formula  symmetry  system  method  remark  result  experiment
Au4Pd4Mg  I4/mmm, #139  -  SCAN  -  D(E) averaged from about 0.2 eV below to about 0.2 eV above EF 0.428 states/eV per atom  -
B2Sb3N4P  I-4m2  -  LDA  -  D(E) averaged from about 0.2 eV below to about 0.2 eV above EF 0.233 states/eV per atom  -
Sn2SiGe2  R3m  -  revTPSS  -  D(E) averaged from about 0.2 eV below to about 0.2 eV above EF 0.119 states/eV per atom  -
FeTaAs  P-62m, #189  -  r²SCAN  doubtful: it relaxed to a cell whose proportions differ from the given one's by over 8%  D(E) averaged from about 0.2 eV below to about 0.2 eV above EF 0.372 states/eV per atom; DOS spin polarization near EF 20.87 %; G_VRH 80.52 GPa; VRH-averaged elastic modulus E 212.9 GPa; elastic constant C11 273.8 GPa; elastic constant C12 140.2 GPa  -
germanium carbide  P2_1/m, #11  at 2.5 GPa  LDA  -  D(E) averaged from about 0.2 eV below to about 0.2 eV above EF 0.135 states/eV per atom  -
bismuth manganite  R3m, #160  -  r²SCAN  -  D(E) averaged from about 0.2 eV below to about 0.2 eV above EF 0.121 states/eV per atom; DOS spin polarization near EF 100 %; maximum atom-resolved spin moment 3.796 μB  BiMnO3 (monoclinic perovskite, C2): ordered moment = 3.2 μB (for Mn, 20 K, neutron powder diffraction)
PtNbTiSi3  Amm2, #38  -  vdW-DF3-opt1  -  D(E) averaged from about 0.2 eV below to about 0.2 eV above EF 0.486 states/eV per atom  -
Al2Mn3PdZr2  P3m1, #156  FM ordering  PBEsol  -  D(E) averaged from about 0.2 eV below to about 0.2 eV above EF 1.053 states/eV per atom; DOS spin polarization near EF -28.26 %; maximum atom-resolved spin moment 2.925 μB  -
CSi7  P-4m2, #115  -  LDA  -  D(E) averaged from about 0.2 eV below to about 0.2 eV above EF 0.046 states/eV per atom  -
AgCu2Sn4  C2/m  on the lattice of NiCu2Sn4  PBEsol  -  D(E) averaged from about 0.2 eV below to about 0.2 eV above EF 0.342 states/eV per atom  -
Ag3Cu5  Cm  on the lattice of Ag3Al5  HISS  -  D(E) averaged from about 0.2 eV below to about 0.2 eV above EF 0.234 states/eV per atom  -
W7Si  I4/mmm, #139  lattice fixed to that of Ta7Si  PBEsol  -  D(E) averaged from about 0.2 eV below to about 0.2 eV above EF 0.554 states/eV per atom  -
PbHgAg2S2Te2  C2, #5  -2% [010] uniaxial strain  r²SCAN  -  D(E) averaged from about 0.2 eV below to about 0.2 eV above EF 0.157 states/eV per atom; E_strained − E_unstrained 0.673 meV/atom; uniaxial stress (+ tensile, − compressive) -0.345 GPa  -
Pd3AuY2  P4mm, #99  +1% [100] uniaxial strain  BEEF-vdW  doubtful  D(E) averaged from about 0.2 eV below to about 0.2 eV above EF 0.421 states/eV per atom  -
AlAuTi2  I4/mmm, #139  -  LDA  -  D(E) averaged from about 0.2 eV below to about 0.2 eV above EF 1.239 states/eV per atom; average band velocity magnitude at EF 3.052 10⁵ m/s  -
NbZrBa2O6  P4/mmm, #123  -  r²SCAN  -  D(E) averaged from about 0.2 eV below to about 0.2 eV above EF 0.263 states/eV per atom  -
MnP-type molybdenum monoarsenide  -  (001)-plane biaxial strain: +2%  PBEsol  -  D(E) averaged from about 0.2 eV below to about 0.2 eV above EF 0.597 states/eV per atom; E_strained − E_unstrained 9.978 meV/atom; ⟨σ∥⟩ (tension positive) 4.685 GPa  -
NbTaTiN3  P3m1, #156  -  LAK  -  D(E) averaged from about 0.2 eV below to about 0.2 eV above EF 0.444 states/eV per atom  -
indium bismuthide  P-6m2, #187  -1% [0001] uniaxial strain  HSE06  doubtful: the k-mesh, or the interpolation on it, may be too coarse  D(E) averaged from about 0.2 eV below to about 0.2 eV above EF 0.450 states/eV per atom  -
Ti5VTa4  P4/mmm, #123  lattice fixed to that of Ta4VMn5  BEEF-vdW  -  D(E) averaged from about 0.2 eV below to about 0.2 eV above EF 1.521 states/eV per atom  -
L12 Rh3V  -  -  M06-SX  -  D(E) averaged from about 0.2 eV below to about 0.2 eV above EF 0.306 states/eV per atom; average band velocity magnitude at EF 8.920 10⁵ m/s  -
Cu2Ag2Ni3  C2/m, #12  -  PBEsol  -  D(E) averaged from about 0.2 eV below to about 0.2 eV above EF 0.846 states/eV per atom; DOS spin polarization near EF -48.44 %; maximum atom-resolved spin moment 0.427 μB  -
ZnPt3La4  Pmm2, #25  -  vdW-DF-cx  -  D(E) averaged from about 0.2 eV below to about 0.2 eV above EF 0.815 states/eV per atom  -
Hf4N  Cmce, #64  -  r²SCAN  -  D(E) averaged from about 0.2 eV below to about 0.2 eV above EF 0.464 states/eV per atom  -